Formula & System & Functional & Remark & Result \\
\hline
thermal AB-cycle ALD of Al$_3$Ta (A = TaI$_5$, B = Al(C$_2$H$_5$)$_3$) on Al-terminated Al$_3$Ta(110) & doses: 10 Pa for 2 s then 100 Pa for 10 s, with 5 s purges & a mean-field microkinetic model on rev-vdW-DF2 (worse than guessing on published processes) & this model missed its lab check; growth from the precursor alone may be false; whether it grows is reversed if a metal atom can join or leave the film with one halogen; by-products leave only because the model's crowding weakens their binding; the cycles deposit an excess of the co-reactant's metal, off the film's composition; the amount may depend on the film's assumed reach; the co-reactant alone keeps depositing its own metal & net Al growth per cycle (300 °C) 3700 atoms/nm²; net Ta growth per cycle (300 °C) 2.3 atoms/nm²; net Al growth per cycle (400 °C) 59000 atoms/nm²; net Ta growth per cycle (400 °C) 10 atoms/nm² \\
thermal ALD cycle Ru$_3$(CO)$_{12}$ → purge → Al(CH$_3$)$_2$Cl → purge → H$_2$ → purge for RuAl on the Al-terminated (100) surface of RuAl & doses: 10 Pa for 2 s then 100 Pa for 10 s then 100 Pa for 10 s, with 5 s purges & a mean-field microkinetic model on r2SCAN+rVV10//rev-vdW-DF2 (worse than guessing on published processes) & this model missed its lab check; growth from the precursor alone may be false; the model has no sink for the precursor's carbon, so any that stays limits growth; the cycles deposit an excess of the co-reactant's metal, with solid Al2O3 favoured; the co-reactant alone keeps depositing its own metal & net Al growth per cycle (400 °C) 3.2 atoms/nm²; net Ru growth per cycle (400 °C) 0.0060 atoms/nm² \\
thermal ALD of TiAl on Al-terminated γ-TiAl(110) from Ti(N(CH3)2)3Cp, then AlH3(N(CH3)3) & doses: 10 Pa for 2 s then 100 Pa for 10 s, with 5 s purges & a mean-field microkinetic model on optB88-vdW//rev-vdW-DF2 (worse than guessing on published processes) & this model missed its lab check; the model has no sink for the precursor's carbon, so any that stays limits growth; some by-products' volatility is assumed; saturation is unsure, as dense layers rebuild the surface; no growth of TiAl, with solid AlN favoured; that may be false, as this functional puts deposition too far uphill; the co-reactant alone keeps depositing its own metal; not yet steady; a gap in growth may be false, as a full layer can jam in the model & net Al growth per cycle (300 °C) 0.00 atoms/nm²; net Ti growth per cycle (300 °C) 0.00 atoms/nm²; net Al growth per cycle (400 °C) 0.00 atoms/nm²; net Ti growth per cycle (400 °C) 0.00 atoms/nm² \\
two-step thermal ALD of NiAl by exposure of Al/Ni-terminated NiAl(110) to the [Ni(acac)2] precursor and then the AlH(CH$_3$)$_2$ co-reactant & doses: 10 Pa for 2 s then 100 Pa for 10 s, with 5 s purges, acac: acetylacetonate & a mean-field microkinetic model on r2SCAN+rVV10//rev-vdW-DF2 (worse than guessing on published processes) & this model missed its lab check; the model has no sink for the precursor's carbon, so any that stays limits growth; saturation is unsure, as dense layers rebuild the surface; no growth of NiAl, with solid C favoured; that may be false, as this functional puts deposition too far uphill; the co-reactant alone keeps depositing its own metal; not yet steady & net Al growth per cycle (300 °C) 0.28 atoms/nm²; net Ni growth per cycle (300 °C) 0.00 atoms/nm² \\
thermal ALD of Al3Sc on Al/Sc-terminated Al3Sc(111) from ScCl3, then Al(CH3)3, then H2 & doses: 10 Pa for 2 s then 100 Pa for 10 s then 100 Pa for 10 s, with 5 s purges & a mean-field microkinetic model on r2SCAN+rVV10//rev-vdW-DF2 (worse than guessing on published processes) & this model missed its lab check; saturation is unsure, as dense layers rebuild the surface; no growth of Al3Sc, with solid Al4C3 favoured; that may be false, as this functional puts deposition too far uphill; not yet steady & net Al growth per cycle (100 °C) 0.00 atoms/nm²; net Sc growth per cycle (100 °C) 0.00 atoms/nm² \\
thermal ALD cycle RhF$_6$ → purge → Al(CH$_3$)$_3$ → purge for RhAl on the Al/Rh-terminated (110) surface of RhAl & doses: 10 Pa for 2 s then 100 Pa for 10 s, with 5 s purges & a mean-field microkinetic model on optB88-vdW//rev-vdW-DF2 (worse than guessing on published processes) & this model missed its lab check; saturation is unsure, as dense layers rebuild the surface; no growth of RhAl, with solid AlF3 favoured; that may be false, as this functional puts deposition too far uphill; a gap in growth may be false, as a full layer can jam in the model & net Al growth per cycle (300 °C) 0.00 atoms/nm²; net Rh growth per cycle (300 °C) 0.00 atoms/nm² \\
thermal ALD cycle IrCl(CO)$_3$ → purge → AlH(CH$_3$)$_2$ → purge for IrAl on the Al/Ir-terminated (110) surface of IrAl & doses: 10 Pa for 2 s then 100 Pa for 10 s, with 5 s purges & a mean-field microkinetic model on r2SCAN+rVV10//rev-vdW-DF2 (worse than guessing on published processes) & this model missed its lab check; growth from the precursor alone may be false; the model has no sink for the precursor's carbon, so any that stays limits growth; saturation is unsure, as dense layers rebuild the surface; unlimited, CVD-like growth from an endless supply of gas, off the film's composition, with solid C favoured & net Al growth per cycle (400 °C) 1.7 atoms/nm²; net Ir growth per cycle (400 °C) 38 atoms/nm² \\
thermal ALD of CuAl2 on Al-terminated θ-CuAl2(001) from Cu(hfac)2, then AlH3(N(CH3)3) & doses: 10 Pa for 2 s then 100 Pa for 10 s, with 5 s purges, hfac: hexafluoroacetylacetonate & a mean-field microkinetic model on r2SCAN+rVV10//rev-vdW-DF2 (worse than guessing on published processes) & this model missed its lab check; the precursor already loosens a ligand as it lands; the model has no sink for the precursor's carbon, so any that stays limits growth; saturation is unsure, as dense layers rebuild the surface; the cycles deposit an excess of the co-reactant's metal, with solid Al2O3 favoured; the co-reactant alone keeps depositing its own metal & net Al growth per cycle (100 °C) 200 atoms/nm²; net Cu growth per cycle (100 °C) 0.00 atoms/nm² \\